DFT-r2SCAN predicts that an O atom (bonded to 2 In and 1 Ga; 3.40 Å from the defect) at an O vacancy (charge 0; the missing O was bonded to 3 In; nearest metals In at 1.7 Å, In at 1.9 Å, In at 2.0 Å, Zn at 3.1 Å and Zn at 3.4 Å) in low-density a-InGaZnO₄ (ρ = 4.75 g/cm³) (remark: not checked against measurements; a learned potential made the glass; with the core hole its sign may differ) has an initial-state chemical shift of the O 1s binding energy from its mean in the defect-free film of -0.67 eV and a defect-induced initial-state shift in the O 1s binding energy of the same atom of -0.18 eV.